Calculated properties

[AFQMC on cohesion (against r2SCAN)] Mg5P8 [C2/m]: correction by AFQMC to the cohesive energy = 0.04 eV per atom
[AFQMC on cohesion (against r2SCAN+rVV10)] LiSnCl3 [R3c]: correction by AFQMC to the cohesive energy = 0.02 eV per atom
[AFQMC on cohesion (against r2SCAN)] MgBe2N2 [P-3m1]: correction by AFQMC to the cohesive energy = -0.10 eV per atom
[AFQMC on cohesion (against r2SCAN+rVV10)] CuAlGeTe4 [I-4]: correction by AFQMC to the cohesive energy = -0.15 eV per atom
[AFQMC on cohesion (against r2SCAN+rVV10)] defect chalcopyrite HgGa2S4: correction by AFQMC to the cohesive energy = -0.06 eV per atom
[AFQMC on cohesion (against r2SCAN)] Cu2BeGeSe4 [I-4]: correction by AFQMC to the cohesive energy = 0.00 eV per atom
[AFQMC on cohesion (against r2SCAN+rVV10)] AgCd2InSe4 [I-42m]: correction by AFQMC to the cohesive energy = -0.11 eV per atom
[AFQMC on cohesion (against r2SCAN+rVV10)] β-TeI: correction by AFQMC to the cohesive energy = -0.09 eV per atom
[AFQMC on cohesion (against r2SCAN)] Pb2ScSbO6 [Imm2]: correction by AFQMC to the cohesive energy = 0.06 eV per atom
[AFQMC on cohesion (against r2SCAN)] NaCl-type SrTe: correction by AFQMC to the cohesive energy = -0.03 eV per atom
[AFQMC on cohesion (against r2SCAN+rVV10)] Li2CaO2 [P-3m1]: correction by AFQMC to the cohesive energy = -0.11 eV per atom
[AFQMC on cohesion (against r2SCAN)] BaZnPF [P4/nmm]: correction by AFQMC to the cohesive energy = -0.11 eV per atom